- Ag₂SiSe₃ in #14, in the Ag₂SiS₃ lattice: GGA-PBEsol (remark: without LO-TO splitting) top zone-centre optical mode 479 cm⁻¹
- RbAgF₆ (rubidium silver fluoride) in #166, at p = 1.5 GPa: r²SCAN (remark: without LO-TO splitting) top zone-centre optical mode 638 cm⁻¹
- TiMoSe₄ (titanium molybdenum selenide) in #187: GFN1-xTB (tight binding) (remark: doubtful: it relaxed to a cell whose proportions differ from the given one's by over 8%; without LO-TO splitting) top zone-centre optical mode 276 cm⁻¹
- BiTeS in C2/m: PET-OMAD-S (machine-learned potential) (remark: without LO-TO splitting) top zone-centre optical mode 210 cm⁻¹
- Li₂MgCdBiSb in #25: PET-MAD-S 1.6 (machine-learned potential) (remark: without LO-TO splitting) top zone-centre optical mode 312 cm⁻¹
- La₃CoSn intermetallic in #221: HSE (remark: without LO-TO splitting) top zone-centre optical mode 124 cm⁻¹
- KRuF6 in R-3: HSE (remark: without LO-TO splitting) top zone-centre optical mode 679 cm⁻¹
- FeAlGe (iron aluminum germanide) in #129, shear strain of +2.25% between the [110] and [001] directions: GGA-PBEsol (remark: without LO-TO splitting) top zone-centre optical mode 360 cm⁻¹
- Ni₂Ag₃ intermetallic in #166: EAM (force field) (remark: without LO-TO splitting) top zone-centre optical mode 218 cm⁻¹
- Mg₂SnZn₂Te₅ (magnesium tin zinc telluride) in #44: GGA-PBEsol (remark: without LO-TO splitting) top zone-centre optical mode 274 cm⁻¹
- Rb₂HfIBr₅ in #107, shear strain of +1.5% between the [110] and [001] directions: GGA-PBEsol (remark: without LO-TO splitting) top zone-centre optical mode 198 cm⁻¹
- ReFe₄ intermetallic in #139: r²SCAN (remark: without LO-TO splitting) top zone-centre optical mode 330 cm⁻¹
- MoNbNi intermetallic in #46: GGA-PBEsol (remark: without LO-TO splitting) top zone-centre optical mode 341 cm⁻¹
- SnGe4Si7 in P3m1: GFN1-xTB (tight binding) (remark: without LO-TO splitting) top zone-centre optical mode 448 cm⁻¹
- TiGe (titanium germanide) in #123: rev-vdW-DF2 (remark: without LO-TO splitting) top zone-centre optical mode 270 cm⁻¹
- InSnBi intermetallic in #216: PBEsol+D3(BJ) (remark: without LO-TO splitting) top zone-centre optical mode 102 cm⁻¹
- Al₃Ga₂Sb₂As₃ in #8, +1% (001) biaxial strain, out-of-plane dimension fixed: r²SCAN (remark: without LO-TO splitting) top zone-centre optical mode 346 cm⁻¹
- SrIn2PbCl6 in R3, on the lattice of CaIn2PbCl6: r²SCAN (remark: without LO-TO splitting) top zone-centre optical mode 248 cm⁻¹
- Ir4Cu3 in R3, at 20 GPa: GGA-PBEsol (remark: without LO-TO splitting) top zone-centre optical mode 258 cm⁻¹
- Au₇Sn intermetallic in #225: HSE (remark: without LO-TO splitting) top zone-centre optical mode 138 cm⁻¹
- LuGa₂AlO₆ (lutetium gallium aluminum oxide) in #148: MACE-MPA-0 (machine-learned potential) (remark: without LO-TO splitting) top zone-centre optical mode 650 cm⁻¹
- LiMgN in F-43m: PET-OMAD-S (machine-learned potential) (remark: without LO-TO splitting) top zone-centre optical mode 493 cm⁻¹
- Sc₂SnP (scandium tin phosphide) in #166: GGA-PBEsol (remark: without LO-TO splitting) top zone-centre optical mode 370 cm⁻¹
- Sc₃InY₂N₆ (scandium indium yttrium nitride) in #156: PET-OMAD-S (machine-learned potential) (remark: without LO-TO splitting) top zone-centre optical mode 618 cm⁻¹
- SnWO₅ (tin tungsten oxide) in #38: HSE (remark: without LO-TO splitting) top zone-centre optical mode 942 cm⁻¹
- ZrCuSiAs-type LaZnAsO in #129: GGA-PBEsol (remark: without LO-TO splitting) top zone-centre optical mode 426 cm⁻¹
- Sc₂Au₂CdCu intermetallic in #139: BEEF-vdW (remark: without LO-TO splitting) top zone-centre optical mode 236 cm⁻¹
- HfSSe in #156, biaxial ε∥ = -1.6%, (0001) plane: PET-OMat-S+D3(BJ) (machine-learned potential) (remark: without LO-TO splitting) top zone-centre optical mode 332 cm⁻¹
- AgIn₅Te₈ (silver indium telluride) in #111: GGA-PBEsol (remark: without LO-TO splitting) top zone-centre optical mode 185 cm⁻¹
- SrMgAu2In2 in P-3m1: r²SCAN (remark: without LO-TO splitting) top zone-centre optical mode 190 cm⁻¹
- Ra₄BiP₃H₄ in #160: GGA-PBEsol (remark: without LO-TO splitting) top zone-centre optical mode 2106 cm⁻¹
- Ga2AlN2As in P3m1: GGA-PBEsol (remark: without LO-TO splitting) top zone-centre optical mode 642 cm⁻¹